{"compound": "CrHf3Se6", "space_group": "R-3", "method": "DFT-r2SCAN", "avg. Bader charge (Cr) [e]": 1.04, "avg. Bader charge (Hf) [e]": 1.95, "avg. Bader charge (Se) [e]": -1.15}
{"compound": "LaHf5", "space_group": "P-62m", "method": "DFT-r2SCAN", "avg. Bader charge (La) [e]": 0.59, "avg. Bader charge (Hf) [e]": -0.12}
{"compound": "K2MgPuSe4", "space_group": "P2/m", "method": "r²SCAN+rVV10", "avg. Bader charge (K) [e]": 0.79, "avg. Bader charge (Mg) [e]": 1.69, "avg. Bader charge (Pu) [e]": 1.85, "avg. Bader charge (Se) [e]": -1.28}
{"compound": "Y2MnAl3", "space_group": "P63/mmc", "method": "DFT-r2SCAN", "avg. Bader charge (Y) [e]": 1.41, "avg. Bader charge (Mn) [e]": -0.69, "avg. Bader charge (Al) [e]": -0.71}
{"compound": "AgTeSe", "space_group": "P1", "method": "r²SCAN+rVV10", "avg. Bader charge (Ag) [e]": 0.24, "avg. Bader charge (Te) [e]": 0.24, "avg. Bader charge (Se) [e]": -0.48}
{"compound": "Sr2CoUO6", "space_group": "P21/c", "method": "r²SCAN+U", "avg. Bader charge (Sr) [e]": 1.63, "avg. Bader charge (Co) [e]": 1.43, "avg. Bader charge (U) [e]": 2.90, "avg. Bader charge (O) [e]": -1.27}
{"compound": "Ag5InCl12", "space_group": "P-1", "method": "r²SCAN+rVV10", "avg. Bader charge (Ag) [e]": 0.80, "avg. Bader charge (In) [e]": 1.73, "avg. Bader charge (Cl) [e]": -0.48}
{"compound": "CsCe2Br6", "space_group": "P-31m", "method": "r²SCAN+U", "avg. Bader charge (Cs) [e]": 0.89, "avg. Bader charge (Ce) [e]": 1.82, "avg. Bader charge (Br) [e]": -0.75}
{"compound": "C14H14N2Na2O5", "space_group": "Pc", "method": "r²SCAN+rVV10", "avg. Bader charge (Na) [e]": 0.89, "avg. Bader charge (C) [e]": 0.27, "avg. Bader charge (O) [e]": -1.31, "avg. Bader charge (N) [e]": -1.24, "avg. Bader charge (H) [e]": 0.24}
{"compound": "SrRhZn4", "space_group": "Pmma", "method": "DFT-r2SCAN", "avg. Bader charge (Sr) [e]": 1.33, "avg. Bader charge (Rh) [e]": -1.01, "avg. Bader charge (Zn) [e]": -0.08}
{"compound": "La2Ag2Sn", "space_group": "Immm", "method": "DFT-r2SCAN", "avg. Bader charge (La) [e]": 1.35, "avg. Bader charge (Ag) [e]": -0.91, "avg. Bader charge (Sn) [e]": -0.88}
{"compound": "K2Ga2As2O7", "space_group": "P-3m1", "method": "DFT-r2SCAN", "avg. Bader charge (K) [e]": 0.87, "avg. Bader charge (Ga) [e]": 1.97, "avg. Bader charge (As) [e]": 1.74, "avg. Bader charge (O) [e]": -1.31}
{"compound": "Pd14Te", "space_group": "P-1", "method": "DFT-r2SCAN", "avg. Bader charge (Pd) [e]": -0.03, "avg. Bader charge (Te) [e]": 0.44}
{"compound": "Ca6Al2O", "space_group": "C2/m", "method": "DFT-r2SCAN", "avg. Bader charge (Ca) [e]": 1.24, "avg. Bader charge (Al) [e]": -2.65, "avg. Bader charge (O) [e]": -1.58}
{"compound": "HfRu4Sn3", "space_group": "I4/mmm", "method": "DFT-r2SCAN", "avg. Bader charge (Hf) [e]": 1.65, "avg. Bader charge (Ru) [e]": -0.84, "avg. Bader charge (Sn) [e]": 0.56}
{"compound": "Sc4C2P", "space_group": "Cmcm", "method": "DFT-r2SCAN", "avg. Bader charge (Sc) [e]": 1.62, "avg. Bader charge (C) [e]": -2.22, "avg. Bader charge (P) [e]": -1.95}